Computed values

Formula	System	Functional	Shortest bond length Ru-Ru [Å]	Longest bond length Ru-Ru [Å]	Bond length Ru-Cl (to the adsorbate) [Å]
clean Ru(0001)	surface Ru atom (bonded to 9 Ru, and to Cl of the adsorbate; level with the adsorbate-free surface's top heavy atom; one of 6 alike) beside intact adsorbed ZrCl4, surface coverage 0.99 nm⁻²	r²SCAN+rVV10	2.57	2.73	2.62